VTaC (P3m1, no. 156) was studied in r2SCAN, where its modulus of rigidity (G) equals 125 GPa and its modulus of elasticity equals 322 GPa. Ca₇SiN₆ (Pbcn, no. 60) was studied in r2SCAN, where its modulus of rigidity (G) equals 59 GPa and its modulus of elasticity equals 145 GPa. Within r²SCAN+rVV10, RuIn7Ga8Sb16 (I-42m) is found to have a modulus of rigidity (G) of 23 GPa and a modulus of elasticity of 60 GPa. Within r2SCAN, AlMg₂AgSe₄ (I4̄2m, no. 121) is found to have a modulus of rigidity (G) of 18 GPa and a modulus of elasticity of 48 GPa. Within r2SCAN, Ti₉Mg₃O₂₀ (Cm, no. 8) is found to have a modulus of rigidity (G) of 75 GPa and a modulus of elasticity of 198 GPa. Within r2SCAN, Bi₂Y₄O (I4/mmm, no. 139) is found to have a modulus of rigidity (G) of 40 GPa and a modulus of elasticity of 102 GPa. Within r2SCAN, Al₁₂Pt₇La₂ (P6̄, no. 174) is found to have a modulus of rigidity (G) of 55 GPa and a modulus of elasticity of 146 GPa. Within r²SCAN+rVV10, Cu2Ga2TeS3 (C2) is found to have a modulus of rigidity (G) of 35 GPa and a modulus of elasticity of 92 GPa. Within r2SCAN, AlYGeO₅ (Pbam, no. 55) is found to have a modulus of rigidity (G) of 107 GPa and a modulus of elasticity of 273 GPa. Within r2SCAN, ThAuAl2 (Cmcm) is found to have a modulus of rigidity (G) of 56 GPa and a modulus of elasticity of 145 GPa. Within r2SCAN, HfIrCu (Cmcm) is found to have a modulus of rigidity (G) of 68 GPa and a modulus of elasticity of 183 GPa. MoW₄Ta₂ (R3̄m, no. 166) was studied in r2SCAN, where its modulus of rigidity (G) equals 124 GPa and its modulus of elasticity equals 324 GPa. Within r²SCAN+rVV10, Sn₃K₄Se₈ (Ccce, no. 68) is found to have a modulus of rigidity (G) of 11 GPa and a modulus of elasticity of 29 GPa. V4W3Al (R3m) was studied in r2SCAN, where its modulus of rigidity (G) equals 89 GPa and its modulus of elasticity equals 233 GPa. Within r²SCAN+rVV10, GaNiZr (P6̄2m, no. 189) is found to have a modulus of rigidity (G) of 87 GPa and a modulus of elasticity of 219 GPa. Within r2SCAN, In₁₆WTi₄₇ (Cm, no. 8) is found to have a modulus of rigidity (G) of 44 GPa and a modulus of elasticity of 116 GPa.